DFT results

DFT (r2SCAN) gives a substitutional H on an O site in amorphous indium gallium oxide (In/Ga = 1/2) (charge 0, with H bonded to Ga at 1.58 Å, and 2.69 Å from the nearest O) (remark: a learned potential made the glass) a Bader charge of H of -0.42 e.

transition-state theory on RPBE predicts that a single Mo adatom on Pb-substituted Co(0001) (Pb in 1/4 of the top layer) (remark: not checked against measurements; the adatom is metastable, as it's lower once it enters or rearranges the surface; the added element's arrangement is assumed; the prefactor is assumed, and may be tenfold off) has a rate per path of exchange with a surface atom (25 °C) of 6.2e-05 s⁻¹, a rate per path of exchange with a surface atom (100 °C) of 0.14 s⁻¹, a rate per path of exchange with a surface atom (250 °C) of 880 s⁻¹ and a rate per path of exchange with a surface atom (400 °C) of 110000 s⁻¹.

DD-PBE0 on HSE06 geometries predicts that a vacancy of Hf next to a vacancy of O in monoclinic HfO2 (P21/c) (charge -3, spin 1/2, on the O site with 3 Hf at a mean 2.08 Å, about C1 symmetry, nucleus: O with 2 Hf at 1.93 Å, 3.74 Å from the atom with the most spin) has an isotropic ¹⁷O hyperfine coupling a of -5.60 MHz, an axial ¹⁷O hyperfine coupling b (A∥ = a + 2b) of -1.23 MHz, a quadrupole coupling eQVzz/h of ¹⁷O of 1.59 MHz and a net spin on the atom (in its Voronoi cell) of 0.025 electrons.

DFT (r2SCAN) predicts that a Zn atom (bonded to 4 O; 3.51 Å from the defect) at interstitial H (charge -1; as H on metal; nearest metals Ga at 1.6 Å, Ga at 2.5 Å, In at 2.7 Å, Ga at 2.9 Å and Ga at 3.4 Å) in In-Ga-Zn oxide (amorphous, 1:4:1 metal atomic ratio) (remark: not checked against measurements; a learned potential made the glass; usually not the lowest form at this charge; without the cell's charged background, about 0.2 eV higher per unit of positive charge; with the core hole its sign may differ) has an initial-state Zn 1s binding-energy shift (relative to its element's mean in the defect-free film) of -0.01 eV and an initial-state Zn 1s binding-energy shift (relative to the same atom without the defect) of -0.40 eV.